Calculated properties

1. Ba2GaO4 in I4/mmm: r2SCAN+D4 volume 15 Å³ per atom
2. Nb3Mn5Co3Zn in P3m1, ε_[0001] = +1.5%, uniaxial: BLYP net moment 0.1 μB per atom
3. BaMgAu2Zn in C2: PET-OMat-S (machine-learned potential) bulk modulus 47 GPa
4. TiV3In2B2 in P3m1: GGA-PBEsol energy of formation -0.3 eV per atom
5. Rb3K2LiAs2 in R-3m: TASK mean electron mass 0.29 electron masses
6. UPt4Cd in F-43m: PET-OMat-S (machine-learned potential) (remark: not the ground state) energy of formation -0.6 eV per atom
7. CrNiF6 in R-3, (0001) in-plane biaxial strain of -3%: GAM volume 12 Å³ per atom
8. cinnabar-type mercury oxide, +1.5% biaxial strain parallel to (10-10), zero out-of-plane strain: r2SCAN-L mean electron mass 1.67 electron masses